an O vacancy near the interface of amorphous Al2O3 on amorphous InGa3Zn2O8, 3.2 Å into the amorphous Al2O3 from interface 1, at a site bonded to 4 Al | HSE06 (remark: one site in one model; one charge is only metastable; this method missed its lab check) | defect level (+1/0) above EV of a-InGa3Zn2O8 3.90 eV | EC − Et (+1/0, a-InGa3Zn2O8) -1.04 eV | defect level (+1/0) above EV of a-Al2O3 3.58 eV | EC − Et (+1/0, a-Al2O3) 1.85 eV
O vacancy near the amorphous HfO2/amorphous InGa3Zn2O8 interface, 2.5 Å from interface 1 in a-InGa3Zn2O8, coordinated by 2 Ga and 1 In | r²SCAN (remark: one site in one model; a metastable level in HSE06; the glass itself may hold the carrier; not converged with the cell's size; the same calculation in HSE06 missed its lab check) | defect level (+1/0) above EV of a-InGa3Zn2O8 1.44 eV